DFT results

crystal, symmetry, case, expt., functional, result
PdGeS, #29, "+1.5% biaxial strain in the (010) plane, other dimensions held", -, DFT-HSE06, onset of strong absorption (10 per μm) 1.242 eV; reflectance at 589 nm 47.33 %; refractive index at 589 nm 4.724; extinction coefficient at 589 nm 1.764; refractive index at 193 nm 1.653; extinction coefficient at 193 nm 1.835
LaHfSbO6, P312, +1% biaxial strain in the (11-20) plane, -, DFT-r2SCAN, onset of strong absorption (10 per μm) 4.948 eV; reflectance at 589 nm 10.94 %; refractive index at 589 nm 1.988; extinction coefficient at 589 nm 0.000; refractive index at 193 nm 2.297; extinction coefficient at 193 nm 0.475
BaAgPO₄, #82, -, -, DFT-PBEsol, onset of strong absorption (10 per μm) 5.484 eV; reflectance at 589 nm 8.101 %; refractive index at 589 nm 1.796; extinction coefficient at 589 nm 0.000; refractive index at 193 nm 2.084; extinction coefficient at 193 nm 0.708
CaTiF₆, #148, -, -, DFT-HSE06, onset of strong absorption (10 per μm) 7.513 eV; reflectance at 589 nm 3.225 %; refractive index at 589 nm 1.438; extinction coefficient at 589 nm 0.000; refractive index at 193 nm 1.653; extinction coefficient at 193 nm 0.000
Bi₂TeO₆, #64, -, -, DFT-r2SCAN, onset of strong absorption (10 per μm) 3.376 eV; reflectance at 589 nm 17.57 %; refractive index at 589 nm 2.443; extinction coefficient at 589 nm 0.001; refractive index at 193 nm 2.426; extinction coefficient at 193 nm 1.361
Sn₃PbO₈, #6, "+2% biaxial strain in the (001) plane, other dimensions held", -, DFT-r2SCAN, onset of strong absorption (10 per μm) 2.434 eV; reflectance at 589 nm 18.47 %; refractive index at 589 nm 2.450; extinction coefficient at 589 nm 0.342; refractive index at 193 nm 1.902; extinction coefficient at 193 nm 0.663
TlAlW₂O₈, #164, -, -, PBEsol0, onset of strong absorption (10 per μm) 7.059 eV; reflectance at 589 nm 8.517 %; refractive index at 589 nm 1.824; extinction coefficient at 589 nm 0.000; refractive index at 193 nm 2.300; extinction coefficient at 193 nm 0.000
AgAl₃In₂Se₈, #81, -, -, evGW0@r²SCAN, onset of strong absorption (10 per μm) 3.720 eV; reflectance at 589 nm 18.95 %; refractive index at 589 nm 2.542; extinction coefficient at 589 nm 0.000; refractive index at 193 nm 2.574; extinction coefficient at 193 nm 1.609
Li₈Se₃SO₁₆, #3, -, -, DFT-HSE06, onset of strong absorption (10 per μm) 7.061 eV; reflectance at 589 nm 5.200 %; refractive index at 589 nm 1.591; extinction coefficient at 589 nm 0.000; refractive index at 193 nm 1.849; extinction coefficient at 193 nm 0.040
AgNbWO6, P-421m, -, -, DFT-HSE06, onset of strong absorption (10 per μm) 4.341 eV; reflectance at 589 nm 14.81 %; refractive index at 589 nm 2.251; extinction coefficient at 589 nm 0.000; refractive index at 193 nm 2.142; extinction coefficient at 193 nm 1.243
ε-Bi2O3, Pccn, +2% uniaxial strain along [100], unstrained Bi2O3 (P21/c): refractive index = 2.45 (at 589 nm), DFT-PBEsol, onset of strong absorption (10 per μm) 3.088 eV; reflectance at 589 nm 21.22 %; refractive index at 589 nm 2.708; extinction coefficient at 589 nm 0.000; refractive index at 193 nm 2.034; extinction coefficient at 193 nm 1.797
PbS, #63, at 2 GPa, PbS (Fm-3m) at ambient pressure: refractive index = 4.1 (bulk), RS-DDH, onset of strong absorption (10 per μm) 2.064 eV; reflectance at 589 nm 42.59 %; refractive index at 589 nm 4.691; refractive index at 193 nm 1.236; extinction coefficient at 193 nm 2.078
BiSbO₄, #65, -, -, DFT-PBEsol, onset of strong absorption (10 per μm) 2.062 eV; reflectance at 589 nm 30.26 %; refractive index at 589 nm 3.333
BNH₅Cl, #36, -, -, HSE06+D3, onset of strong absorption (10 per μm) 8.020 eV; reflectance at 589 nm 5.111 %; refractive index at 589 nm 1.584; extinction coefficient at 589 nm 0.000; refractive index at 193 nm 1.762; extinction coefficient at 193 nm 0.000
KBiTi2O6, R3, -, -, DFT-PBEsol, onset of strong absorption (10 per μm) 3.042 eV; reflectance at 589 nm 22.58 %; refractive index at 589 nm 2.811; extinction coefficient at 589 nm 0.000; refractive index at 193 nm 1.810; extinction coefficient at 193 nm 1.633
scrutinyite-type SnO₂, -, -2.4% uniaxial strain along [001], "unstrained SnO2 (rutile, P42/mnm): refractive index = 2.006", LAK, onset of strong absorption (10 per μm) 4.632 eV; reflectance at 589 nm 10.39 %; refractive index at 589 nm 1.952; extinction coefficient at 589 nm 0.000; refractive index at 193 nm 2.168; extinction coefficient at 193 nm 0.415
FrK₂AgAu₂Bi₂, #12, -, -, TASK, onset of strong absorption (10 per μm) 2.252 eV; reflectance at 589 nm 31.67 %; refractive index at 589 nm 3.564; extinction coefficient at 589 nm 0.182; refractive index at 193 nm 1.206; extinction coefficient at 193 nm 1.189
Mg₂SiO₄, #164, -, "Mg2SiO4 (olivine): refractive index = 1.651 (at 589 nm, mean index)", DFT-r2SCAN, onset of strong absorption (10 per μm) 6.851 eV; reflectance at 589 nm 5.957 %; refractive index at 589 nm 1.646; extinction coefficient at 589 nm 0.000; refractive index at 193 nm 1.892; extinction coefficient at 193 nm 0.079
Cd3Zn2S5, I-4m2, -, -, DFT-HSE06, onset of strong absorption (10 per μm) 3.756 eV; reflectance at 589 nm 17.14 %; refractive index at 589 nm 2.413; extinction coefficient at 589 nm 0.000; refractive index at 193 nm 3.060; extinction coefficient at 193 nm 1.123
high-temperature BaSiO₃, -, -, refractive index = 1.67, DFT-PBEsol, onset of strong absorption (10 per μm) 6.001 eV; reflectance at 589 nm 8.446 %; refractive index at 589 nm 1.819; extinction coefficient at 589 nm 0.000; refractive index at 193 nm 2.382; extinction coefficient at 193 nm 0.351
NaGaAsH, #186, on the lattice of NaGaPH, -, DFT-PBEsol, onset of strong absorption (10 per μm) 2.701 eV; reflectance at 589 nm 30.17 %; refractive index at 589 nm 3.426; extinction coefficient at 589 nm 0.185; refractive index at 193 nm 1.650; extinction coefficient at 193 nm 2.590
Ca₂ZnWO₆, #87, -, -, DFT-r2SCAN, onset of strong absorption (10 per μm) 3.660 eV; reflectance at 589 nm 15.73 %; refractive index at 589 nm 2.314; extinction coefficient at 589 nm 0.000; refractive index at 193 nm 1.683; extinction coefficient at 193 nm 0.524
ScAg₂AsS₄, #10, -, -, DFT-HSE06, onset of strong absorption (10 per μm) 2.040 eV; reflectance at 589 nm 40.58 %; refractive index at 589 nm 4.423; extinction coefficient at 589 nm 0.607; refractive index at 193 nm 1.617; extinction coefficient at 193 nm 2.045
ordered Cs₀.₅Rb₀.₅LaO₂, #187, -3% uniaxial strain along [1-100], -, DFT-r2SCAN, onset of strong absorption (10 per μm) 4.670 eV; reflectance at 589 nm 11.20 %; refractive index at 589 nm 2.006; extinction coefficient at 589 nm 0.000; refractive index at 193 nm 2.283; extinction coefficient at 193 nm 0.852
orthorhombic perovskite MgGeO₃, -, -, "MgGeO3 (phase not stated): refractive index = 1.741 (at 589 nm, least principal value)", r²SCANh, onset of strong absorption (10 per μm) 5.513 eV; reflectance at 589 nm 9.098 %; refractive index at 589 nm 1.864; extinction coefficient at 589 nm 0.000; refractive index at 193 nm 2.111; extinction coefficient at 193 nm 0.272
Rb₂InBiBr₆, #225, -, -, MGGAC, onset of strong absorption (10 per μm) 2.009 eV; reflectance at 589 nm 22.86 %; refractive index at 589 nm 2.674; extinction coefficient at 589 nm 0.606; refractive index at 193 nm 1.402; extinction coefficient at 193 nm 0.546
cubic NO₂, -, -, -, r²SCAN+D3(BJ), onset of strong absorption (10 per μm) 4.211 eV; reflectance at 589 nm 10.63 %; refractive index at 589 nm 1.968; extinction coefficient at 589 nm 0.000; refractive index at 193 nm 1.737; extinction coefficient at 193 nm 1.799
B₄BiAsSb₂, #38, +1.6% biaxial strain in the (001) plane, -, LAK, onset of strong absorption (10 per μm) 2.814 eV; reflectance at 589 nm 32.17 %; refractive index at 589 nm 3.620; extinction coefficient at 589 nm 0.071; refractive index at 193 nm 2.086; extinction coefficient at 193 nm 3.110
Ga2AlN2P, Imm2, +0.5% biaxial strain in the (010) plane, -, DFT-HSE06, onset of strong absorption (10 per μm) 3.830 eV; reflectance at 589 nm 20.55 %; refractive index at 589 nm 2.658; extinction coefficient at 589 nm 0.021; refractive index at 193 nm 2.888; extinction coefficient at 193 nm 1.877
orthorhombic CsPbBr₃, -, -1.6% uniaxial strain along [010], -, DFT-PBEsol, onset of strong absorption (10 per μm) 3.670 eV; reflectance at 589 nm 15.70 %; refractive index at 589 nm 2.313; extinction coefficient at 589 nm 0.000; refractive index at 193 nm 1.132; extinction coefficient at 193 nm 0.850
Tl3SeO3F3, R3, on the lattice of Tl3TeO3F3, -, DFT-HSE06, onset of strong absorption (10 per μm) 4.086 eV; reflectance at 589 nm 9.160 %; refractive index at 589 nm 1.868; extinction coefficient at 589 nm 0.000; refractive index at 193 nm 2.010; extinction coefficient at 193 nm 0.595
KBaHgSb, #131, -, -, N12-SX, onset of strong absorption (10 per μm) 1.375 eV; reflectance at 589 nm 47.16 %; refractive index at 589 nm 3.714; refractive index at 193 nm 1.329; extinction coefficient at 193 nm 1.340